Computed values

Compound, Symmetry, Theory, Remark, Result
BaZrSe3, "I4/mcm, #140", PBEsol, doubtful: two programs disagree under PBEsol, modulus of rigidity (Hill average) 28.43 GPa; Young's modulus (Voigt–Reuss–Hill average) 74.22 GPa; C44 19.80 GPa; Poisson's ratio (Hill) 0.305; vL (polycrystal) 4.242 km s⁻¹; isotropic aggregate VS 2.245 km s⁻¹
ZrCu3S4, P-43m, PET-OMat-S (machine-learned potential), -, modulus of rigidity (Hill average) 19.71 GPa; Young's modulus (Voigt–Reuss–Hill average) 49.99 GPa; C11 80.87 GPa; C12 13.47 GPa; C44 13.55 GPa; Poisson's ratio (Hill) 0.268